First-principles data

1. periclase (MgO), magnesium vacancy paired with a sodium dopant on a magnesium site, ground-state structure at each charge state q: r²SCAN (remark: not checked against measurements) V_rel (q = +1, EF = VBM) 6.1 Å^3, relaxation volume ΔV_rel of the +1 charge state, Fermi energy at the conduction band edge 15.9 Å^3
2. amorphous InGaZnO4 (cooled at 270 K/ps), O atom (bonded to 1 Ga and 2 Zn at 1.84 to 1.97 Å), defect-free, quenched sample 2: r2SCAN with semicore states (remark: such values missed their lab check; a learned potential made the glass; the sign means little, as η is near 1) nuclear quadrupole coupling constant C_Q of ¹⁷O 3.52 MHz
3. hexagonal OsHfSi (P-62m), r2SCAN-optimized geometry: r2SCAN + Boltzmann transport with a constant mean free path (remark: this method missed its lab check; a component's sign depends on the scattering that is assumed; so anisotropic that a polycrystal's value can lie far from the mean) weak-field ordinary Hall coefficient at 295 K with the magnetic field along the a axis -2.46 ×10⁻¹⁰ m³/C, low-field ordinary Hall coefficient RH at 295 K for B ∥ c -12.6 ×10⁻¹⁰ m³/C, directionally averaged low-field Hall coefficient R0 at T = 295 K -5.84 ×10⁻¹⁰ m³/C
4. OH-terminated amorphous HfO2 (6.7 OH nm⁻²), reaction O-H* + MoO2Cl2 → O-MoO2Cl* + HCl at a full inhibitor layer of acetylacetone (enol) (bound by Hacac + OH* → C5H7O2* + H2O; 3.3 per nm²), simulation cell cross-section 1.19 nm²: r2SCAN+rVV10 (remark: not checked against measurements; one patch of a glass that a learned potential made) reaction energy from the separated reactants to the adsorbed products -0.27 eV, reaction energy between isolated reactants and isolated products 0.10 eV
5. a free-standing (100) film of 6 cation layers cut from α-PbO2-type (Pbcn) GeO2, indexed on a 4.3 × 5.3 × 4.8 Å cell, bare: r2SCAN+rVV10 (remark: not checked against measurements) d_1,2 (cation layers numbered from the surface, mean of both surfaces) 2.117 Å, d_2,3 (cation layers numbered from the surface, mean of both surfaces) 2.148 Å, d_3,4 (cation layers numbered from the surface, mean of both surfaces) 2.158 Å
6. Si(100)-(2×1) passivated with one H per dimer atom (two per dimer), etch step (*Si)SiF3 + H2O(g) → *SiH + SiF3(OH)(g) (H2O breaking the last Si-Si back bond; once the site has reacted with 2 HF), 1.18 nm^2 surface supercell: r2SCAN+rVV10 (remark: this method missed its lab check on barriers) intrinsic activation energy (relative to the adsorbed reactant) 1.47 eV, transition-state energy relative to the separated reactants 1.21 eV, activation energy of the reverse reaction, measured from the adsorbed products 2.71 eV, overall energy barrier, desorption included (largest energy rise from any state to any later state) 1.47 eV
7. Nb2Se3 (P21/m), r2SCAN structure, axes b < a < c: r2SCAN + Boltzmann transport with a constant mean free path (remark: not checked against measurements) Δρ⊥/ρ0 (orbital, averaged over three axes, Bλ = 100 T·nm) 3.7 %, Δρ⊥/ρ0 (orbital, averaged over three axes, Bλ = 1000 T·nm) 82 %, longitudinal orbital magnetoresistance Δρ/ρ at Bℓ = 100 T nm, averaged over three axes 1.9 %, longitudinal orbital magnetoresistance Δρ/ρ at Bℓ = 1000 T nm, averaged over three axes 32 %
8. gas-phase dissociative ionization e⁻ + WO(NMe2) → W(NMe2) + O⁺ + 2 e⁻: PBE0-D3(BJ)//ωB97X-D3(BJ) (remark: not checked against measurements) Eth (thermochemical, 0 K) 21.20 eV
9. oxygen vacancy in amorphous In–Ga–Zn–O (In:Ga:Zn = 3:2:1), site average, EF at the conduction-band edge, referenced to ½O2: HISS (remark: a learned potential made the glass; not checked against measurements; some of its traps are shallow in r2SCAN, and may ionise in a larger cell) E_f (q = 0) 4.01 eV
10. polar orthorhombic (Pca21) Hf0.75Zr0.25O2 with uncompensated vacancies on 3.12% of the O sites, stress-free, one quasi-random Hf24Zr8O62 cell, single domain, axis 1 the long one and 3 along the polarization as counted from fluorite: GGA-PBEsol (remark: not checked against measurements) C44 88 GPa, C55 90 GPa, C66 129 GPa
11. Si(OH)3-NH2 + 2 HF reaction in water (Si–N cleavage, silicon nitride cluster model), 3 more waters included explicitly, 1 mol dm⁻³ etchant with its components already associated, proceeds associatively: PBE0-D3(BJ)/SMD//B3LYP-D4 (remark: this method missed its lab check; the change with temperature is unreliable; ωB97M-V's Si-N barriers are far below those from measured etch rates) log10 k (Eyring, per bond, k in s⁻¹, 80 °C, 1 M preassociated etchant) 10.3
12. Si3Ge (P-4m2) doped to a level of 7.5×10²⁰/cm³ by replacing 6.25% of its Ge with P, ordered-alloy model without spin-orbit coupling, periodic arrangement of neutral dopant atoms, undoped bulk r2SCAN cell dimensions: HSE06 on r2SCAN geometries (remark: not checked against measurements; the sampled k-points may miss some valleys) Fermi level relative to the conduction band minimum of the undoped host at the same electron concentration with a jellium background 0.409 eV